Calculations on Tl3Ce3ScS8 in R-3m with r²SCAN+rVV10 yield a main component Vzz of the EFG tensor at Tl of -7.95 ×10²¹ V/m², an EFG asymmetry parameter η at the Tl site of 0.05, a main component Vzz of the EFG tensor at Sc of 0.48 ×10²¹ V/m², an EFG asymmetry parameter η at the Sc site of 0.00, an absolute value of the nuclear quadrupole coupling constant of scandium of 2.55 MHz and a highest-frequency Sc NQR line of 0.547 MHz.

Calculations on Mg5NiPd2In2 in P4/mbm with r2SCAN yield a main component Vzz of the EFG tensor at Pd of -5.88 ×10²¹ V/m², an EFG asymmetry parameter η at the Pd site of 0.51, an absolute value of the nuclear quadrupole coupling constant of palladium of 93.8 MHz, a highest-frequency Pd NQR line of 26.9 MHz, a main component Vzz of the EFG tensor at In of 5.19 ×10²¹ V/m² and an EFG asymmetry parameter η at the In site of 0.43.